amorphous phase of In-Ga-Zn-O with 3:1:1 cation stoichiometry, O vacancy (charge +1; the missing O was bonded to 4 In; nearest metals In at 2.1 Å, In at 2.2 Å, In at 2.6 Å, In at 2.6 Å and In at 3.7 Å) by r²SCAN (remark: not checked against measurements; a learned potential made the glass; it may ionize in a larger cell; this form is never the stable one in HSE06) -> root-mean-square width of the entire electron spin resonance spectrum arising from indium, gallium and hydrogen hyperfine interactions 249.7 mT, RMS field spread σ<sub>B</sub> of the whole In, Ga and H EPR hyperfine pattern about its center of gravity (largest single-nucleus contribution excluded) 93.3 mT, spin participation ratio (as a fraction of a cell of about 170 atoms) 0.086
argutite (GeO<sub>2</sub>), H interstitial next to a substitutional N impurity at the O site (H<sub>i</sub>–N<sub>O</sub>), charge +1, spin 1/2, about Cs symmetry, nucleus: Ge with 5 O at 1.87 to 1.89 Å and 1 N at 1.95 Å, 1.95 Å from the atom with the most spin by PBEsol on HSE06 geometries -> C<sub>Q</sub>(⁷³Ge) -14.7 MHz, Voronoi spin population of the atom -0.006 electrons
interstitial H near the interface of amorphous HfO2 on amorphous InGa3Zn2O8, 3.4 Å into the amorphous HfO2 from interface 2, bonded to 1 O at charge +1, bonded to 2 Hf at charge -1 by HISS (remark: one site in one model; the same calculation in HSE06 missed its lab check) -> effective Hubbard correlation energy U of the defect at charge 0 -3.36 eV
amorphous SiO2 between W(110) electrodes with 1.8 more O per nm², O atom (bonded to 1 Si at 1.61 Å and 1 W at 1.95 Å with an angle of 135°; 2.2 Å into the amorphous SiO2 from the electrode's outer plane) in a stack by r2SCAN ΔSCF (remark: atoms' shifts narrowly missed their lab check; one small model of the interface; the stack has a lower, rebuilt form; the oxide's binding energies are probably too high) -> Fermi-level-referenced O 1s binding energy (calibrated with one measured line) 530.95 eV
the reaction CH2NC* → CHNC* + H* on Ir(111) by optB88-vdW//rev-vdW-DF2 (remark: the same calculation in rev-vdW-DF2 missed its lab check) -> activation barrier relative to the adsorbed reactant 1.07 eV
zinc blende Al0.67Sc0.33N with Zn on 6.25% of the cation sites and compensating vacancies on 2.08% of the N sites, stress-free, one quasi-random Al29Sc16Zn3N47 cell by PBEsol (remark: not checked against measurements) -> energy above the wurtzite phase 106.2 meV per formula unit
electron-induced cleavage of a free SiH(OH) molecule into neutral SiH, the OH⁺ fragment ion and 2 outgoing electrons by CCSD(T)//ωB97X-D3(BJ) (remark: not checked against measurements) -> thermodynamic energy threshold E<sub>thr</sub> at 0 K 18.05 eV
AlMe2Cl adsorbed on fluorinated β-Ga2O3(010), with 2.9 terminal F and 8.7 bridging F per nm², coverage 0.73 per nm², intact by rev-vdW-DF2//r2SCAN+rVV10 (remark: not checked against measurements; counts from the monomer, though the vapour can be largely dimers; the surface is metastable, as it has a lower form; at best metastable, as a reacted form is lower in r2SCAN+rVV10) -> adsorption energy E<sub>ads</sub> (negative = exothermic) -2.03 eV
isolated neutral Al–Ni atom pair, ΔE = E<sub>pair</sub> − ΣE_atom, lowest electronic state identified by scalar-relativistic Hartree-Fock (remark: not checked against measurements) -> interaction energy at a separation of 0.5 Å 723.3 eV, interaction energy at a separation of 0.6 Å 416.4 eV, interaction energy at a separation of 0.7 Å 252.2 eV, interaction energy at a separation of 0.8 Å 151.1 eV, interaction energy at a separation of 0.9 Å 90.99 eV, interaction energy at a separation of 1 Å 56.44 eV
ZnO (P63mc) with I on 2.78% of the O sites (1.2×10²¹ cm⁻³), periodic array of neutral dopants, at the undoped r2SCAN lattice, no spin-orbit coupling by HSE06 on r2SCAN geometries (remark: this method missed its lab check) -> Fermi energy measured from the top of the valence band 3.567 eV, blue shift of the absorption edge 1.198 eV, m*<sub>e</sub>,opt 0.434 m₀, plasma energy E<sub>p</sub> without background dielectric screening 1.93 eV
F⁻-induced Ge–Sn bond scission in the GeSn model cluster GeF<sub>3</sub>-SnH<sub>3</sub> in water, with 3 extra explicit water molecules and 1 M etchant, via an associative route by LC-ωPBE-D3(BJ)/SMD//B3LYP-D4 (remark: this method missed its lab check) -> Gibbs free energy of the reactant complex relative to the separated reactants at 25 °C 43.7 kJ/mol, G<sub>rel</sub> of the 1st intermediate (adduct, T = 25 °C, referenced to separated reactants) 4.6 kJ/mol, Gibbs energy of the Ge–O bond-forming transition state (TS2) at 25 °C measured from the reactants at infinite separation 20.9 kJ/mol, Gibbs energy ΔG of the 2nd intermediate (addition complex) relative to the infinitely separated reactants at 25 °C 18.0 kJ/mol, TS3 free energy vs. free reactants (Ge-Sn bond rupture, 25 °C) 128.8 kJ/mol, Gibbs energy at 25 °C of the third reaction intermediate (bond broken, new group bonded to the center) minus that of the separated reactants 119.4 kJ/mol
a-InGaZnO<sub>4</sub> (cooling rate 3 K/ps), O atom (bonded to 3 In and 1 Zn; 3.54 Å from the defect) at an O vacancy holding one H (charge -1; as H on metal; the missing O was bonded to 2 In and 1 Ga; nearest metals Ga at 1.7 Å, In at 1.8 Å, In at 2.2 Å, Ga at 3.3 Å and Zn at 3.5 Å) by HSE06 on r2SCAN geometries (remark: such values missed their lab check; a learned potential made the glass; it may ionize in a larger cell; metals trap two of the electrons, and in HSE06 such forms are almost never as stable as charge +1) -> nuclear quadrupole coupling constant C_Q of ¹⁷O -2.67 MHz
HfO<sub>2</sub>/N-incorporated SiO<sub>2</sub> on (001) silicon, mean line of the regular O atoms inside the amorphous SiO2 on the channel's lower face in a stack by r2SCAN ΔSCF on HSE06 geometries (remark: one small model of the interface; includes this model's interface dipole) -> binding energy of the oxygen 1s core level with respect to the top of the silicon valence band, calibrated on one measured line 532.36 eV
single Rh adatom at an Ni-substituted A-type step of Rh(111), with every second edge atom replaced by Ni by PBEsol (remark: the added element's arrangement is assumed) -> distance to the nearest Rh atom at the step's foot 2.48 Å, Bader atomic charge at the step foot -0.03 e, magnitude of the Hirshfeld spin moment at the step's foot 0.00 Bohr magnetons
gas-phase dissociative ionization e⁻ + RuCpEt(CO)2 → RuCpEt(CO)⁺ + CO + 2 e⁻ by PBE0-D3(BJ)//ωB97X-D3(BJ) (remark: not checked against measurements) -> thermodynamic energy threshold E<sub>thr</sub> at 0 K 8.68 eV
uncovered (111) face of copper, surface Cu atom (bonded to 9 Cu, and to N of the adsorbate; 0.1 Å above the adsorbate-free surface's top heavy atom; one of 2 alike) beside intact adsorbed MeNHNH2, adsorbate coverage of 1.14 per nm² by r2SCAN+rVV10 -> minimum bond distance r<sub>min</sub>(Cu–Cu) 2.50 Å, longest Cu–Cu bond 2.61 Å, interatomic distance of the Cu-N bond (substrate to adsorbate) 2.14 Å
Chevrel phase LiMo<sub>6</sub>S<sub>8</sub>, r²SCAN geometry by LAK -> G/A (ballistic) across (0001) 0.254 ×10¹⁵ S/m², G/A (ballistic) across (10-10) 0.212 ×10¹⁵ S/m², G/A (ballistic) across (11-20) 0.212 ×10¹⁵ S/m², G/A (ballistic) across (10-11) 0.223 ×10¹⁵ S/m²
amorphous phase of In-Ga-Zn-O with 1:4:1 cation stoichiometry, O atom (bonded to 2 Ga and 1 Zn at 1.83 to 2.07 Å), pristine, quenched model 1 by LAK on r2SCAN geometries (remark: such values missed their lab check; a learned potential made the glass) -> nuclear quadrupole coupling constant C_Q of ¹⁷O 4.48 MHz
the reaction NHN* → NH* + N* on Mo(111) by r2SCAN+rVV10//rev-vdW-DF2 (remark: the same calculation in rev-vdW-DF2 missed its lab check) -> activation barrier relative to the adsorbed reactant 0.12 eV
the gas-phase ion-pair formation e⁻ + PdCp(OH) → PdCp⁺ + OH⁻ + e⁻ by r2SCAN-D4//ωB97X-D3(BJ) (remark: not checked against measurements; a ground state's spin is unsure) -> thermodynamic energy threshold E<sub>thr</sub> at 0 K 8.16 eV
free-electron attachment to gas-phase As(SH) producing the atomic arsenic anion and neutral SH by PBE0-D3(BJ)//ωB97X-D3(BJ) (remark: not checked against measurements) -> thermodynamic energy threshold E<sub>thr</sub> at 0 K 1.80 eV
Zn(N(CH3)2)(C2H5) adsorbed on W(110) by detailed balance with unit sticking on RPBE//rev-vdW-DF2 (remark: the same calculation in rev-vdW-DF2 missed its lab check on binding energies; some starts fell apart, so it may be short-lived) -> desorption rate constant at 200 °C, log10(k/s⁻¹) 3.8, desorption rate constant at 300 °C, log10(k/s⁻¹) 6.2, desorption rate constant at 400 °C, log10(k/s⁻¹) 7.9
gaseous BCl2I, name: dichloroiodoborane by PBE0-D3(BJ)//ωB97X-D3(BJ) -> vertical ionization energy 9.86 eV, adiabatic ionization energy 9.67 eV
CH2CNCH2 adsorbed on Si-terminated CoSi2(111) by rev-vdW-DF2 -> net atoms-in-molecules (AIM) charge of the adsorbate -1.83 e, work-function difference between the surface with and without the adsorbate, one adsorbate per 1.12 nm² -0.53 eV, top harmonic vibrational frequency of the adsorbed species 3033 1/cm
aqueous cleavage of the Hf-N bond of Hf(NH2)3-NHHf(NH2)3 (a cluster model of a nitrogen-rich nitride of Hf) by acid hydrolysis with H3O⁺, extra explicit H2O: 3, etchant: 1 mol/L, reaction type: hydrolysis by PBE0-D3(BJ)/SMD//B3LYP-D4 (remark: this method missed its lab check; includes the metal's uptake of water; the metal may hold too few waters; forms with a further bridge, which can be much lower, were left out) -> Gibbs free energy of the reactant complex relative to the separated reactants at 25 °C -459.6 kJ/mol, Gibbs energy of the activated complex for hafnium–nitrogen bond rupture minus that of the isolated reactants at 25 °C -429.3 kJ/mol, Gibbs free energy change from the separated reactants to the product complex at 25 °C -447.8 kJ/mol
clean monoclinic HfO<sub>2</sub>(-111) surface, surface Hf atom (bonded to 6 O, and to O of the adsorbate; 1.3 Å below the adsorbate-free surface's top heavy atom; one of 2 alike) beside reacted HCOOH (split into CHO2 (on Hf) and H (on O)), adsorbate coverage of 0.76 per nm² by r2SCAN ΔSCF on r2SCAN+rVV10 geometries (remark: its lab check passed, but had no case like this; its calibration, in a metal, may not carry over; other products may be lower; less sure for a transition metal in a compound) -> Hf 4f7/2 binding energy (referenced to the vacuum level of the adsorbate-free surface, calibrated to one measured line) 21.67 eV
amorphous In-Ga-Zn oxide (In:Ga:Zn = 3:1:2), O vacancy (charge +1; the missing O was bonded to 1 In, 2 Ga and 1 Zn; nearest metals In at 1.8 Å, Ga at 2.1 Å, Zn at 2.1 Å, Ga at 2.2 Å and In at 3.8 Å) by LAK on r2SCAN geometries (remark: not checked against measurements; a learned potential made the glass; it may ionize in a larger cell; this form is never the stable one in HSE06) -> root-mean-square width of the entire electron spin resonance spectrum arising from indium, gallium and hydrogen hyperfine interactions 609.4 mT, RMS field spread σ<sub>B</sub> of the whole In, Ga and H EPR hyperfine pattern about its center of gravity (largest single-nucleus contribution excluded) 22.1 mT, spin participation ratio (as a fraction of a cell of about 170 atoms) 0.035
a-Ta<sub>2</sub>O<sub>5</sub> with an OH site density of 4.7 sites/nm², reaction [C4H12NSi]* + Ru(tmm)(CO)3 → [C4H12NSi]Ru(tmm)(CO)2* + CO (Ru(tmm)(CO)3 = tricarbonyl(trimethylenemethane)ruthenium) at a full inhibitor layer of bis(dimethylamino)dimethylsilane (bound by SiMe2(NMe2)2 + H* → SiC4H12N* + C2H7N; 3.1 per nm²), less one molecule per cell,, supercell area of 1.27 nm² by ωB97M-V//r2SCAN+rVV10 (remark: not checked against measurements; an unconfirmed saddle; one patch of a glass that a learned potential made; the slab has a lower form) -> transition-state level, with the zero of energy at the separated reactants 1.34 eV, activation energy E<sub>a</sub> referenced to the adsorbed state 1.90 eV
NH3 adsorbed on α-cristobalite SiO2(101) with 4.9 OCH3 per nm², coverage 0.61 per nm², reacted: split into CH5N (with CH3 from the surface, unbound) and H (on O), 1 N-H bond opened by r2SCAN+rVV10 (remark: not checked against measurements; other products may be lower) -> reactive adsorption energy E<sub>ads</sub> vs. gas-phase adsorbate (more negative = stronger binding) -0.89 eV
cubic NTi (space group Fm-3m), bound Ar–vacancy pair, with the vacancy on the Ti site,, 6 N and 12 Ti around Ar, counting the energy to form the vacancy, Ar dissolved from its own gas, removed Ti placed in a pure Ti reservoir by r²SCAN (remark: not checked against measurements) -> solution energy E<sub>sol</sub> excluding zero-point energy 11.24 eV, dissolution energy including zero-point vibrational energy 11.31 eV
fluorinated α-Al<sub>2</sub>O<sub>3</sub>(0001) (15.3 bridging F/nm²) with adsorbed CH<sub>3</sub>F, molecular adsorption, coverage 0.73 nm⁻² by r2SCAN+rVV10 -> net QTAIM charge of the adsorbate 0.01 e, adsorption-induced vacuum level shift -0.20 eV
isolated neutral Pd–Hf atom pair, lowest-energy electronic solution found, classical scattering integral over the repulsive part of the pair potential, energy as E<sub>CM</sub> by scalar-relativistic PBE0 (remark: not checked against measurements) -> diffusion cross-section Q⁽¹⁾ at E = 100 eV 4.82 Å², diffusion cross-section Q⁽¹⁾ at E = 300 eV 3.23 Å², diffusion cross-section Q⁽¹⁾ at E = 1000 eV 1.93 Å², diffusion cross-section Q⁽¹⁾ at E = 3000 eV 1.09 Å²